At the PBEsol+D4 level, B1 ZnO (-1.5% axial strain in the [111] direction) shows an energy relative to the unstrained cell of 1.503 meV/atom and a uniaxial stress, positive in tension of -3.317 GPa. According to DFT-r2SCAN, MgSnO3 (No. 11) (-1.6% axial strain in the [010] direction) has an energy relative to the unstrained cell of 2.391 meV/atom and a uniaxial stress, positive in tension of -3.698 GPa.